DFT results

crystal & space group & case & functional & remark & substitution energy E$_{sub}$ [eV] \\
\hline
InMg$_{3}$Pd$_{3}$ & R$\bar{3}$m & Au$_{\mathrm{Pd}}$ center, 1 out of 12 & DFT (r2SCAN) & - & 0.5 \\
Ge$_{2}$Si$_{7}$Sn$_{3}$ & P3m1 & Pb$_{\mathrm{Sn}}$ center (site 3 of 3), 1 out of 9 & r2SCAN+rVV10 & - & 0.7 \\
AlB2N3 & Pm & S substituting for N (site 4 of 6), 1 in 36 & DFT (r2SCAN) & doubtful & 4.7 \\
Ag$_{2}$BeSe$_{4}$Si & I$\bar{4}$ & Co$_{\mathrm{Ag}}$ center (site 1 of 2), 1 out of 10 & PET-OMat-S+D3(BJ) (machine-learned potential) & - & 0.8 \\
ordered Sn$_{0.5}$Ge$_{0.0625}$Si$_{0.4375}$ & P$\bar{4}$ & As$_{\mathrm{Sn}}$ center (site 2 of 4), 1 out of 16 & DFT (PBEsol) & doubtful & 0.2 \\
Al$_{2}$BInP$_{4}$ & C2 & Ga$_{\mathrm{B}}$ center, 1 out of 6 & r2SCAN+SOC & - & -2.3 \\
VNi & Pnma & Co substituting for Ni (11-fold site), 1 in 16 & r2SCAN+rVV10 & - & 0.1 \\
cubic perovskite BaMoO3 & Pm-3m & Sn substituting for Mo, 1 in 8 & DFT (r2SCAN) & doubtful & 1.7 \\
MgZn5SeTe5 & P1 & Ga substituting for Zn (site 1 of 5), 1 in 10 & DFT (r2SCAN) & - & 1.3 \\
Cr3Ir & Pm-3n & Sn substituting for Ir, 1 in 8 & DFT (r2SCAN) & - & 1.4 \\
ordered BeSn$_{0.5}$Ge$_{0.5}$As$_{2}$ & I$\bar{4}$ & Si$_{\mathrm{Ge}}$ center, 1 out of 4 & PET-OMat-S+D3(BJ) (machine-learned potential) & - & -0.1 \\
L12 Pt$_{3}$Ti & Pm$\bar{3}$m & Ir$_{\mathrm{Ti}}$ center, 1 out of 8 & vdW-DF3-opt2 & doubtful: it includes the strain energy of another functional's geometry & 4.2 \\